Simulation summary

| formula | space group | system | method | remark | result |
|---|---|---|---|---|---|
| Ti2N | P42/mnm | Ru migration by the vacancy mechanism, on Ti's site, paired with a vacancy of Ti, rich limits set by the pure elements or spontaneous vacancies, ignoring other compounds | DFT (r2SCAN) | this method missed its lab check; diffusion in real samples may be far faster | diffusion activation energy at the equilibrium vacancy concentration under Ti-rich conditions 6.16 eV; diffusion activation energy at the equilibrium vacancy concentration under N-rich conditions 3.95 eV |
| tetragonal PbTiO3(001) thin film (space group P4mm) with platinum (001) top and bottom electrodes shorted together | - | 17 cation planes thick, ending in PbO, fcc Pt strained to fit the film, abrupt single-domain model, with La in place of all the outermost cations at its top interface, polarized toward the top interface | RPBE on r²SCAN+rVV10 geometries | the same calculation in HSE06 missed its lab check; carriers spilled into the film in r2SCAN+rVV10, so barriers and fields reflect a pinned band edge, not the interface | electron SBH at the interface on the tail side of the polarization vector 0.96 eV; Φ_n (P pointing toward the interface) -0.40 eV; p-type Schottky barrier with polarisation pointing away from the interface 0.74 eV; hole barrier height for polarization directed toward the interface 2.09 eV |
| gas-phase dissociative ionization e⁻ + SiH3(CH2tBu) → SiH3⁺ + CH2tBu + 2 e⁻ | - | - | PBE0-D3(BJ)//ωB97X-D3(BJ) | not checked against measurements | thermochemical threshold E_th(0 K) 11.69 eV |
| surface step Mo(CH2CHCH2)4* + H* → Mo(CH2CHCH2)3* + CH3CHCH2* on the (110) face of molybdenum | - | - | harmonic transition-state theory on optB88-vdW//rev-vdW-DF2 | the same calculation in rev-vdW-DF2 missed its lab check on barriers; a lower path, on which other bonds change too, may exist; only an estimate, as no saddle converged; further bonds break past the saddle | log10(k_f/s⁻¹) at 200 °C, per site at unit coverages -3.0; log10(k_f/s⁻¹) at 300 °C, per site at unit coverages 0.0; log10(k_f/s⁻¹) at 400 °C, per site at unit coverages 2.2; lg(k_rev/s⁻¹) at 300 °C, site-normalised, unit coverages -30.2 |
| Heusler Cu2TiAl | - | r2SCAN-optimized geometry | r²SCAN + Boltzmann transport with a constant relaxation time | this method missed its lab check on Hall coefficients for a constant mean free path | ordinary R_H (295 K, B → 0) -2.10 ×10⁻¹⁰ m³/C |
| substitutional Mo at the Ni site of the Σ5 (310)[001] symmetric tilt grain boundary in CsCl-type NiAl | - | area per solute atom of 0.78 nm² | RPBE | not checked against measurements | E_seg at the most stable segregation site, relative to a substitutional site in bulk NiAl (negative if bound) -1.02 eV |
| pristine Cu2O(111) | - | ordered monolayer of the carboxylic acid C3H6O2 (R-COOH → RCOO* + H*, R = ethyl, H* on a surface anion), areal density 3.23 nm⁻², 1-molecule supercell | r²SCAN+rVV10 on rev-vdW-DF2 geometries | this kind of calculation missed its lab check; such changes were mostly too negative; a non-stoichiometric surface may be more stable; protons moved, so the layer isn't quite the equation's product; includes a rearrangement of the surface | coating-induced vacuum level shift without band bending -1.55 eV |
| (332)[1-10] STGB in C11b WSi2 | - | - | DFT (r2SCAN) | - | radius of the largest sphere that contains no nucleus 2.15 Å |
| amorphous InGaZnO4 (cooled at 270 K/ps) | - | Zn atom (bonded to 4 O; 2.36 Å from the defect) at interstitial H (charge +1; as a hydroxyl; nearest metals Zn at 2.4 Å, In at 2.6 Å, Ga at 2.6 Å, In at 2.8 Å and In at 2.9 Å) | HSE06 on r²SCAN geometries | such values missed their lab check; a learned potential made the glass | nuclear quadrupole coupling constant C_Q of ⁶⁷Zn -25.1 MHz |
| Si-O bond scission in Si(CH3)(OH)2-OSiH3 (low-k OSG cluster model) by aqueous HF in the presence of H3PO4 | - | microsolvated by 3 additional H2O, c(preassociated etchant) = 1 mol/L, associative path | LC-ωPBE-D3(BJ)/SMD//B3LYP-D4 | this method missed its lab check; the change with temperature is unreliable | log10 of the Eyring rate constant per bond (s⁻¹) at 80 °C and 1 M preassociated etchant 0.8; log10 of the Eyring rate constant per bond (s⁻¹) at 160 °C and 1 M preassociated etchant 0.9 |
| CoSi2 | Fm-3m | Mg_Si | DFT (r2SCAN) | - | relaxation volume in a 192-site supercell 6.9 Å^3; shortest defect–Co distance 2.41 Å; net atomic charge of the Mg defect atom from Bader analysis 1.59 e |
| an O vacancy with added N near the interface of amorphous HfO2 on amorphous InGa3Zn2O8 | - | 2.0 Å into the amorphous HfO2 from interface 1 | hybrid DFT (HSE06) | one site in one model | total spin magnetic moment (q = +4) 1 μB; shortest interatomic distance from the N atom to a bonded neighbour, O, charge state +4 1.31 Å; Q(N) from IAO analysis, charge state +4 0.11 e; Hirshfeld spin population of the most spin-polarized atom, N, charge state +4 0.53 μB |